| Crystal | Space group | Method | Result |
|---|---|---|---|
| Zr5Zn | P4/mmm, No. 123 | DFT-PBEsol | D(E) averaged from about 0.4 eV below to about 0.4 eV above EF 1.147 states/eV per atom |
| RuPdP | F-43m, No. 216 | DFT-PBEsol | calculated band-gap energy 0.00 eV |